optB88-vdW//rev-vdW-DF2 run on reaction Ru(C2H5)Cp(CO)2(g) + 7/2 N2H4(g) → Ru(s) + 7 HCN(g) + 2 CO(g) + 17/2 H2(g) (remark: this method missed its lab check, putting depositions too far uphill) finished: reaction energy without zero-point or thermal corrections = 9.40 eV, free energy change of the reaction at 200 °C, 1 bar of each gas = -1.67 eV, free energy change of the reaction at 300 °C, 1 bar of each gas = -3.47 eV, free energy change of the reaction at 400 °C, 1 bar of each gas = -5.30 eV
transition-state theory on rev-vdW-DF2//r2SCAN+rVV10 (no better than guessing on published processes) run on bare TiN(100) vs. a-SiO2, σ(OH) = 4.1 nm⁻², initial uptake of Mo(C6H6)2 after the inhibitor acetylacetone (enol) (100 Pa; a layer with a one-molecule gap in each cell wherever it stays), precursor partial pressure 10 Pa (remark: this method missed its lab check on sticking probabilities; first steps on ideal surfaces, not a film's selectivity; one patch of a glass that a learned potential made; the limits are for a further step that takes 1 s or no time; the slab has a lower form; this approach missed its lab check on selectivity; uptake on SiO2 may be too low; uptake on TiN(100) is rough) finished: lower-bound log₁₀ uptake-rate ratio, TiN(100)/SiO2, at 150 °C = -15.7, lower-bound log₁₀ uptake-rate ratio, TiN(100)/SiO2, at 250 °C = -12.6, lower-bound log₁₀ uptake-rate ratio, TiN(100)/SiO2, at 350 °C = -10.4, upper estimate of the log10 relative uptake rate, TiN (100) versus SiO2, at 150 °C = -12.3, upper estimate of the log10 relative uptake rate, TiN (100) versus SiO2, at 250 °C = -7.2, upper estimate of the log10 relative uptake rate, TiN (100) versus SiO2, at 350 °C = -3.7
r2SCAN run on antipolar Pbca phase of HfO2 with 6.25% Ti substitution on the cation sublattice, film constrained in plane to the (001) net of the polar phase, biaxially strained by -1%, own lowest-energy orientation, alloy modeled by one Hf30Ti2O64 SQS (remark: not checked against measurements) finished: ΔE vs. polar Pca21 film = -19.5 meV per formula unit
r2SCAN+rVV10 run on 4H-SiC(11-20) covered with hydrogen except at the reacting site, band of the bend of SiH bonded to three C (mixed with the motion of the slab's own bonds; skeletal bend at C bonded to four Si; the 3rd highest in wavenumber of 3 such; one mode per cell) at the reacting site after the step SiH4(g) → SiH3* + H* (at two bonded surface atoms (bare Si and bare C)), lateral cell size 1.1 nm² (remark: the product may have lower forms; less sure, as it couples to atoms that were held) finished: relative contribution of the named vibration to the band = 25 %
r2SCAN+rVV10 run on TaCl5(ads) on dehydrated amorphous SiO2, 1.4 free OH per 100 Å², strained Si exposed, associative (non-dissociative) adsorption at 0.69 nm⁻² (remark: one small patch, and a learned potential made the glass; the surface is metastable, as it has a lower form; at best metastable, as a reacted form is lower in r2SCAN+rVV10; a bond of the surface opens) finished: slab deformation energy = 2.08 eV, distortion energy of the adsorbate, E_dist,ads = 1.00 eV, adsorbate-surface interaction energy relative to the deformed fragments = -4.39 eV, nonlocal dispersion contribution to the adsorption energy = -0.58 eV, change in zero-point energy upon adsorption = 0.02 eV, largest harmonic wavenumber of the adsorbed species = 423 cm-1
r2SCAN run on non-crystalline InGaZnO4, O atom (bonded to 1 In, 1 Ga and 1 Zn; 3.72 Å from the defect) at an O vacancy holding two H (charge +2; as one H on metal and a hydroxyl; the missing O was bonded to 1 In, 1 Ga and 1 Zn; nearest metals Ga at 1.8 Å, In at 2.4 Å, Zn at 2.5 Å, Zn at 3.0 Å and Ga at 3.6 Å) (remark: such values missed their lab check; a learned potential made the glass) finished: ¹⁷O NMR quadrupolar coupling parameter C_Q = 4.35 MHz, quadrupole asymmetry parameter η = 0.73
r2SCAN-D4/SMD//B3LYP-D4 run on the aqueous cleavage of the Si-O bond of Si(OH)F2-OSiH3 (a cluster model of SiO2) by HF with HCl, 3 further explicit waters, etchant at 1 mol/L, its parts already together, associative path (remark: this method missed its lab check; the change with temperature is unreliable) finished: log10 of the Eyring rate constant per bond (s⁻¹) at 80 °C and 1 M preassociated etchant = 5.0
r2SCAN+rVV10 run on Ca/Si co-doped zinc-blende AlN (8.33% Ca and 8.33% Si, as fractions of cation sites), 0 GPa, Al40Ca4Si4N48 quasirandom supercell, single configuration (remark: not checked against measurements) finished: cell length a = 4.416 Å
PBEsol on HSE06 geometries run on m-zirconia, Fe_Zr center, charge +1, spin 5/2, about C1 symmetry, nucleus: Fe with 6 O at 1.80 to 2.22 Å, part of the defect and with the most spin (remark: not a gapped ground state in this method) finished: spin-up minus spin-down electron count in the atom's Voronoi cell = 3.232 electrons
DD-PBE0 run on single Cl-for-O substitution in an amorphous oxide with cation composition In:Ga:Zn = 2:1:2, O site, originally CN = 4 with r(Zn–O) = 2.03, 2.08 Å and r(In–O) = 2.11, 2.25 Å (remark: a learned potential made the glass; not checked against measurements; one site in one model; includes a lasting rearrangement of the glass) finished: V_O filling energy per ½Cl2 (charge 0 vacant, +1 occupied, εF at the CBM, negative if energy is released) = -2.56 eV, V_O filling energy per ½Cl2 (charge +2 vacant, +1 occupied, εF at the CBM, negative if energy is released) = -2.57 eV
rev-vdW-DF2 run on a 3-atom Sb cluster on Si(111), with one H on each top Si atom, unreacted with the surface (remark: the same calculation in r2SCAN+rVV10 missed its lab check; rests on an intact structure that is metastable against reacting with the surface) finished: energy of the heaped or upright form less the flat-lying form = 0.04 eV
RPBE on rescaled r2SCAN geometries run on cubic copper [Fm-3m, no. 225], I_i center, I pushes one Cu aside and takes its lattice position, I2 atmosphere at 1 bar, barring compound formation (remark: not checked against measurements; the small cell strains the interstitial, raising its energy) finished: log10 of the iodine solubility (atoms per host atom) at 100 °C = -80.4, log10 of the iodine solubility (atoms per host atom) at 400 °C = -46.1, log10 of the iodine solubility (atoms per host atom) at 800 °C = -30.1
r2SCAN + a Boltzmann size-effect model run on tetragonal molybdenum boride Mo3B2 [P4/mbm, no. 127], (001)-oriented single crystal, current direction [100], completely diffuse boundary scattering at the surfaces (remark: not checked against measurements; its bulk resistivity comes from a calculation that missed its lab check) finished: film resistivity ρ at t = 5 nm, T = 295 K = 27.3 μΩ-cm, film resistivity ρ at t = 10 nm, T = 295 K = 22.8 μΩ-cm, film resistivity ρ at t = 20 nm, T = 295 K = 20.8 μΩ-cm
ωB97X-D3(BJ) run on gaseous WCp(CO)2(NO)⁻, doublet, anion of: dicarbonyl(cyclopentadienyl)(nitrosyl)tungsten finished: net spin population on each carbon monoxide ligand by Hirshfeld partitioning = 0.07, Hirshfeld spin population on the nitrosyl ligand = 0.86
r2SCAN+rVV10 run on hydrogenated amorphous silicon carbonitride (SiCN:H) with 39% H (modelled as Si36N22C28H54), reaction Si-CH3 + H2S → Si-SH + CH4 of one molecule with one Si-CH3 bond, mean over 3 typical bonds (remark: barely checked against measurements; the glass is a bond-switching model; probably about 0.2 eV too low, to judge by coupled cluster on molecules) finished: transition-state energy relative to the gas-phase molecule and pristine glass = 2.02 eV, ΔE‡ relative to the molecule's lowest minimum beside the bond = 2.35 eV
optB88-vdW//rev-vdW-DF2 run on the reaction Mo(OH)* → MoO* + H* on Si-terminated Mo5Si3(110) (remark: the same calculation in rev-vdW-DF2 missed its lab check; the barrier may be too low, as DFT didn't follow the whole path) finished: reaction barrier measured from the adsorbed reactant = 1.12 eV
transition-state theory on r2SCAN+rVV10 run on Mo (110), bare, reaction Mo(NtBu)2(NMe2)2 → Mo(NtBu)2(NMe2)* + NMe2* (Mo(NtBu)2(NMe2)2 = bis(tert-butylimido)bis(dimethylamido)molybdenum) at a full inhibitor layer of butanal (bound by butanal → C4H7O* + ½ H2; 5.9 per nm²), 1.54 nm² slab cell, gas phase at 10 Pa (remark: not checked against measurements; a structure isn't fully relaxed; from a constrained structure, not a true saddle; the final products' energy is unknown; with estimated vibrations) finished: log10(r_net / s⁻¹) per site at 150 °C, competing reactions neglected = -62.6, log10(r_net / s⁻¹) per site at 250 °C, competing reactions neglected = -52.0, log10(r_net / s⁻¹) per site at 350 °C, competing reactions neglected = -44.8
PBEsol run on cobalt disilicide, densely packed step exposing a triangular microfacet (step B) on the (111) facet, CaF2 type, unreconstructed, intact Si-Co-Si terrace layer, step height 1 layer, vicinal plane (110), terrace width 4.3 Å, 3rd lowest-energy edge (PBEsol, midpoint μ), min. CN = 4 at Co, ΔN_Si = −1 per period vs. bulk + terraces, for Si with CN = 5 (r_cut = 2.76 Å) finished: outward displacement from the bulk position normal to the vicinal surface = -0.21 Å, average change from bulk in the lengths of bonds to neighboring atoms = -3.6 %
transition-state theory on rev-vdW-DF2//r2SCAN+rVV10 run on amorphous Al2O3 with 7.2×10¹⁴ OH/cm², HfCl4 adsorbed, lateral cell area: 1.11 nm² (remark: not checked against measurements; includes a surface proton's move; one patch of a glass that a learned potential made; the slab has a lower form) finished: Arrhenius activation energy for molecular desorption (250 °C) = 2.01 eV, log10 k_des (k_des in s⁻¹) for desorption of the intact molecule at 150 °C = -5.6, log10 k_des (k_des in s⁻¹) for desorption of the intact molecule at 250 °C = -1.0, log10 k_des (k_des in s⁻¹) for desorption of the intact molecule at 350 °C = 2.0, log10 k_des (k_des in s⁻¹) for desorption of the intact molecule at 450 °C = 4.2
r2SCAN molecular dynamics run on silicon nitride, primary N recoil, β-Si3N4 lattice, site on a triad axis, 3-fold coordinated by Si, cell size 182 atoms, temperature 0 K, recoil misaligned from [11-20] by ca. 3° and aimed 22° off a bonded neighbour, N atom at a lateral offset of 0.2 Å and a forward distance of 4.8 Å (remark: not checked against measurements; from the kinematics of one head-on collision with a free atom) finished: minimum hydrogen ion kinetic energy to reach the recoil threshold for any stable defect = 124 eV, minimum helium ion kinetic energy to reach the recoil threshold for any stable defect = 45.0 eV, minimum boron ion kinetic energy to reach the recoil threshold for any stable defect = 31.6 eV, minimum fluorine ion kinetic energy to reach the recoil threshold for any stable defect = 31.8 eV, minimum argon ion kinetic energy to reach the recoil threshold for any stable defect = 40.5 eV, minimum arsenic ion kinetic energy to reach the recoil threshold for any stable defect = 58.6 eV
ωB97M-V//PBE0-D3(BJ) run on the gas-phase reaction Zr(tBu)Cl3 → ZrCl3 + tBu (remark: not checked against measurements) finished: BDE_298 = 252.1 kJ/mol, Gibbs free energy of reaction at 298 K and 1 bar = 197 kJ/mol, Gibbs free energy of reaction at 500 K and 1 bar = 158 kJ/mol, Gibbs free energy of reaction at 700 K and 1 bar = 120 kJ/mol
HSE06 on r2SCAN geometries run on amorphous oxide with a metal composition of In:Ga:Zn = 4:2:3, O atom (bonded to 3 In and 1 Zn; 3.45 Å from the defect) at an O vacancy (charge +2; the missing O was bonded to 3 In and 1 Ga; nearest metals In at 2.0 Å, In at 2.4 Å, In at 2.7 Å, Ga at 2.9 Å and In at 3.2 Å) (remark: such values missed their lab check; a learned potential made the glass) finished: ¹⁷O NMR quadrupolar coupling parameter C_Q = -2.23 MHz
r2SCAN run on amorphous In2O3, O atom (bonded to 4 In at 2.10 to 2.24 Å), defect-free, quenched sample 2 (remark: such values missed their lab check; a learned potential made the glass) finished: ¹⁷O NMR quadrupolar coupling parameter C_Q = -2.62 MHz, quadrupole asymmetry parameter η = 0.31
PBEsol ΔSCF on r2SCAN+rVV10 geometries run on hydroxyl-covered monoclinic HfO2(-111) with OH densities of 2.3 nm⁻² (terminal) and 2.3 nm⁻² (bridging), surface Hf atom (bonded to 7 O; 1.8 Å below the adsorbate-free surface's top heavy atom) beside reacted HCOOH (split into CHO2 (on Hf) and H (on O)), adsorbate coverage of 0.76 per nm² (remark: its lab check passed, but had no case like this; its calibration, in a metal, may not carry over; other products may be lower; less sure for a transition metal in a compound) finished: Hf 4f7/2 XPS peak position on a binding-energy scale zeroed at the adsorbate-free surface's vacuum level and calibrated with one measured line = 21.15 eV
dielectric-dependent range-separated hybrid r2SCAN run on P on Se's site in free-standing monolayer GeSe (puckered) (remark: such values missed their lab check) finished: ε(0/−) − Ev = 0.98 eV, Ec − ε(0/−) = 1.68 eV, ε(0/-1) vs. vacuum = -4.54 eV
transition-state theory on r2SCAN+rVV10 run on native oxide of tungsten, modeled as amorphous WO3 with 4.1 OH per nm², reaction HfCp2Cl2 → Hf(C5H5)2Cl* + Cl* (HfCp2Cl2 = dichlorobis(cyclopentadienyl)hafnium), 1.46 nm² slab cell, gas phase at 10 Pa (remark: this method missed its lab check on sticking probabilities; a lower path may exist; one patch of a glass that a learned potential made; the product can fall back, so it assumes a further step that takes 1 s; with estimated vibrations) finished: log10(r_net / s⁻¹) per site at 150 °C, competing reactions neglected = -3.4, log10(r_net / s⁻¹) per site at 250 °C, competing reactions neglected = -5.7, log10(r_net / s⁻¹) per site at 350 °C, competing reactions neglected = -7.2, log10(r_net / s⁻¹) per site at 450 °C, competing reactions neglected = -8.4
r2SCAN run on Si substituting for Ir at the Σ5 (310)[001] symmetric tilt grain boundary in CsCl-type IrAl, most stable site, one solute atom per 0.85 nm² finished: r_min(Si–Ir) measured from the solute = 2.30 Å, r_min(Si–Al) measured from the solute = 2.43 Å, atoms-in-molecules (AIM) charge of the Si solute atom = 1.04 e, volume of the Voronoi polyhedron around the Si solute = 14.0 Å3
LDA run on polar orthorhombic (Pca21) HfO2 with Ti on 6.25% of the cation sites, stress-free, one quasi-random Hf30Ti2O64 cell, lowest unconstrained path found for polarization reversal in 32 formula units (remark: not checked against measurements) finished: energy barrier for polarization reversal = 55.5 meV per formula unit
r2SCAN run on 2H-WSe2 [P63/mmc], Cl on Se's site next to P on Se's site, 2H polytype, at the measured lattice, charge 0, atom: P with 3 W at 2.43 Å, part of the defect finished: ground-state q_Bader(P) = -0.56 e
r2SCAN ΔSCF on r2SCAN+rVV10 geometries run on bare TiN(100), N atom (bonded to 2 C and Hf, and to Ti of the surface; N-C 1.46 to 1.47 Å, N-Hf 2.20 Å, N-surface Ti 2.29 Å; one of 2 alike) of intact adsorbed Hf(NMe2)4, coverage 0.86 per nm² (remark: its lab check passed, but had no case like this) finished: initial-state part of BE(N 1s) − BE(substrate N 1s) = 0.70 eV
LAK on r2SCAN geometries run on amorphous In-Ga-Zn oxide (In:Ga:Zn = 1:2:1), O atom (neighbours Ga at 1.81 Å (which has 4 O), Zn at 1.95 Å (4 O), In at 2.28 Å (4 O); 3.19 Å from the defect) at an O vacancy (charge 0; the missing O was bonded to 1 In and 2 Ga; nearest metals Ga at 1.4 Å, In at 1.7 Å, Ga at 2.9 Å, Zn at 3.3 Å and Ga at 3.4 Å) (remark: such values missed their lab check; a learned potential made the glass) finished: ¹⁷O NMR quadrupolar coupling parameter C_Q = 4.36 MHz, quadrupole asymmetry parameter η = 0.46
rev-vdW-DF2 on r2SCAN+rVV10 geometries run on Pt single atom + V_S(top) + V_S(bottom), nearest pair, in free-standing 1T-HfS2 monolayer (remark: the same calculation in r2SCAN+rVV10 missed its lab check) finished: E_sheet + E_free atom − E_sheet+atom at the most stable site = 7.36 eV, relative energy of the permeation transition state (reference: isolated atom) = -5.95 eV, energy at the global minimum site vs. adatom on the pristine sheet = -2.75 eV, transition-state energy of through-layer migration, adatom on the pristine layer as reference = -1.34 eV